First-principles data

gas-phase electron-impact dissociative ionization e + MoCl(NH<sub>2</sub>) → Mo(NH<sub>2</sub>)⁺ + Cl + 2e; PBE0-D3(BJ)//ωB97X-D3(BJ) (remark: not checked against measurements); thermodynamic threshold energy at 0 K: 11.19 eV
diamond cubic Si (Fd-3m), Ga on Si's site next to interstitial C, net spin 1 μB at charge 0 and 0 μB at charge -1, in a metastable form at charge 0; HISS (remark: such values missed their lab check); vertical emission energy for radiative electron capture at charge state 0: 0.39 eV; vertical defect-to-conduction-band transition energy, initial charge -1: 0.67 eV; vertical emission energy for radiative capture of a hole by the defect in charge state -1: 0.76 eV; E<sub>abs</sub> for hole photoemission to the valence band from q = 0 (vertical): 1.03 eV